HSE06 run on ZnBr2 (zinc bromide), neutral antisite zinc on the bromine sublattice (Zn_Br) in a sheet, 36-atom host supercell (remark: doubtful) finished: ionization potential (IP) = 5.51 eV
EV93 run on In6AsSb5 [#38], (110) face, 8.4-Å-thick slab finished: density of states N(E) averaged over approximately EF ± 0.2 eV = 0.335 states/eV per atom